[r2SCAN+rVV10] layered hexagonal (held flat) AlN with O on 6.25% of the anion sites and compensating vacancies on 2.08% of the cation sites, clamped to the wurtzite phase's (0001) plane at -2% biaxial strain, Al47N45O3 cell (remark: not checked against measurements): a-axis lattice constant = 3.042 Å, lattice constant c = 4.498 Å
[DD-RSH-CAM] rhombohedral bismuth selenide (R-3m), P_{Bi} (remark: this method missed its lab check): only stable charge state q = 0.00 e
[r2SCAN meta-GGA] a-In-Zn-O (cation ratio In:Zn = 1:1), In atom (bonded to 6 O; 3.99 Å from the defect) at interstitial H (charge -1; as a hydroxyl; nearest metals Zn at 2.5 Å, Zn at 2.5 Å, In at 2.6 Å, In at 2.9 Å and In at 3.1 Å) (remark: not checked against measurements; a learned potential made the glass; it may ionize in a larger cell; metals trap two of the electrons, and in HSE06 such forms are almost never as stable as charge +1; includes a lasting rearrangement of the glass; without the cell's charged background, about 0.2 eV higher per unit of positive charge; with the core hole its sign may differ): In 1s binding energy shift without final-state effects, relative to the In average in the defect-free film = 0.10 eV, initial-state contribution to the In 1s binding energy shift, referenced to the same atom with no defect present = -0.03 eV
[HSE06 on r2SCAN+rVV10 geometries] wurtzite ZnO with B replacing Zn at the 180° domain wall on (21-30), an IDB* with a kink every 2½ cells, whose step moves those kinks, charge +1, one defect per 89 Å² of wall (remark: not checked against measurements): energy barrier for moving the defect-free domain wall over the same wall area = 0.486 eV
[r2SCAN on r2SCAN+rVV10 geometries] GeSe2 with an amorphous structure, reaction Ge-Se + HF → Ge-F + H-Se of one molecule with one Ge-Se bond, at one 2.37 Å bond picked as typical, with the attacked Ge bonded to 4 Se, and the leaving Se to 2 Ge at an angle of 98° to the bond (remark: the same calculation in r2SCAN+rVV10 missed its lab check on reaction energies; a learned potential made the glass): reaction energy ΔE referenced to the isolated molecule and the bare glass, negative if favorable = 0.27 eV
[r2SCAN+rVV10] centrosymmetric orthorhombic (Pbcn) HfO2 with Sc dopants on 3.12% and P dopants on 3.12% of the metal sites, stress-free, one quasi-random Hf30ScPO64 cell: average Bader charge per Sc atom = 2.14 e, average Bader charge per Hf atom = 2.73 e, average Bader charge per P atom = 3.83 e, average Bader charge per O atom = -1.38 e
[r2SCAN+rVV10] a 2-atom Fe cluster on monolayer 1T-HfS2, lowest heaped or upright form: minimum Fe–Fe distance within the cluster = 2.34 Å, minimum distance to surface S atoms = 2.22 Å, net Bader charge of the cluster = 0.78 e, net Hirshfeld spin moment of the cluster = 6.3 Bohr magnetons, cluster–support adhesion energy, E_adh (gas-phase cluster fixed in the adsorbed geometry as reference, positive for binding) = 3.41 eV
[LDA + Kubo-Greenwood on PBEsol geometries] Cu (Fm-3m), randomly placed Ir atoms on Cu sites, 2.9 per 100 lattice sites, atoms at rest, averaged over directions: residual electrical resistivity = 14.0 μΩ cm, ratio of residual resistivity ρ_0 to defect content = 4.9 μΩ cm per % of sites